DFT results

BiBa2 (space group I4/mmm, #139) was studied in PBEsol, where its formation energy equals -0.83 eV/atom. Within HSE06, ZnPtMg2 (space group Fm-3m, #225) (remark: doubtful: it includes the strain energy of another functional's geometry) is found to have a formation energy of -0.57 eV/atom. InVTiC (space group P-3m1, #164) was studied in r2SCAN, where its formation energy equals -0.64 eV/atom. Within r²SCAN+D3(BJ), ZrTaSi2Te2 (space group Imma) is found to have a formation energy of -0.68 eV/atom. Ni3B (trinickel boride) (space group R-3c, #167) was studied in PBEsol, where its formation energy equals -0.11 eV/atom. When Ni3B (orthorhombic, Pnma) is measured, the formation enthalpy is -88.9 kJ/mol (298 K). LiCdAlTe3 (space group Cm) was studied in SCAN (remark: doubtful: it includes the strain energy of another functional's geometry), where its formation energy equals -0.68 eV/atom. Within vdW-DF2, In5P2As3 (space group I-4m2) is found to have a formation energy of -0.22 eV/atom. AgK4RbSb2 (space group R-3m, #166) was studied in HSE06, where its formation energy equals -0.46 eV/atom. Within PBEsol, ZnErAsO (space group R-3m, #166) is found to have a formation energy of -1.76 eV/atom. Within rSCAN, Ga2AgHf (space group P4/mmm, #123) is found to have a formation energy of -0.33 eV/atom. Cd2ZnSTe2 (space group Imm2) was studied in LDA, where its formation energy equals -0.44 eV/atom. GaIn5P6 (space group P31m, #157) was studied in SCAN (remark: doubtful: it includes the strain energy of another functional's geometry), where its formation energy equals -0.34 eV/atom. CdZnMg4S6 (space group C2/m, #12) was studied in vdW-DF2, where its formation energy equals -1.30 eV/atom. Within PBEsol, NbCs3SeTe3 (space group R3m, #160) is found to have a formation energy of -0.86 eV/atom. Within LDA, PtW3Hf2 (space group R-3m, #166) (remark: doubtful: it includes the strain energy of another functional's geometry) is found to have a formation energy of -0.28 eV/atom. Within PBEsol, GaHf2Ti (space group P4/mmm, #123) is found to have a formation energy of -0.29 eV/atom.